With hybrid DFT (HSE06), we obtain for Pb4Hg2Se4TeS (Cm, #8) a m_e* of 0.24 m0.

With AM05, we obtain for Ba2SrTiSn2O9 (P-3m1, #164) a m_e* of 0.37 m0.

Calculations on potassium hexafluorotantalate (R-3m, #166) with hybrid DFT (HSE06) yield a m_e* of 5.81 m0.

Calculations on BaZrPb2O6 (P4mm, #99) with DFT (r2SCAN) yield a m_e* of 0.23 m0.

Calculations on Ba4Ag2AsP (P2/m, #10) with DFT-PBEsol (remark: doubtful) yield a m_e* of 0.28 m0.

Calculations on RbAlAsH (P3m1, #156) with optPBE-vdW yield a m_e* of 0.17 m0.

Calculations on Mg3Cd2HgTe6 (P3m1, #156) with DFT (r2SCAN) yield a m_e* of 0.12 m0.

With DFT-PBEsol, we obtain for Ac4N2O2BrCl (Cm) a m_e* of 0.32 m0.

Calculations on CdHg4S3Te2 (Cm, #8) with hybrid DFT (HSE06) (remark: doubtful: the gap is so narrow that the bands may be inverted) yield a m_e* of 0.03 m0.

Calculations on Hg2ZnSeTe2 (I-4m2, #119) with hybrid DFT (HSE06) yield a m_e* of 0.04 m0.

With DFT-PBEsol, we obtain for KBrCl2 (R-3m, #166) a m_e* of 1.11 m0.

With DFT (LDA), we obtain for Al7N2P5 (R3m) (remark: doubtful: the gap is so narrow that the bands may be inverted) a m_e* of 0.20 m0.

With DFT (r2SCAN), we obtain for Ga2Al5P7 (R3m, #160) a m_e* of 0.35 m0.

With rSCAN, we obtain for NaRbK2OI2 (I4mm) a m_e* of 0.35 m0.

With DFT (r2SCAN), we obtain for RbNa2Sc3S6 (Cm, #8) (remark: doubtful) a m_e* of 0.91 m0.

Calculations on BiSbS2F2 (Pmn21, #31) with r²SCAN+D3(BJ)-ATM+SOC yield a m_e* of 0.56 m0.

Calculations on MgCdV2O7 (C2, #5) with DFT (r2SCAN) yield a m_e* of 2.53 m0.

Calculations on AuAlI4 (I-4, #82) with DFT-PBEsol yield a m_e* of 0.29 m0.

Calculations on PbSn4SeTe4 (I4mm, #107) with optB88-vdW yield a m_e* of 0.31 m0.

Calculations on AsNbO4 (Cmc21, #36) with DFT-PBEsol yield a m_e* of 1.87 m0.

With hybrid DFT (HSE06), we obtain for ordered In0.4Ga0.6Sb (I-4m2, #119) a m_e* of 0.02 m0.

With HSEsol, we obtain for B5N2P2As (R3m) a m_e* of 0.39 m0.

With GLLB-SC, we obtain for BaCaMgTe3 (Cmcm) a m_e* of 0.43 m0.

Calculations on GaAl4As5 (I-4m2) with mBJ (remark: doubtful) yield a m_e* of 0.38 m0.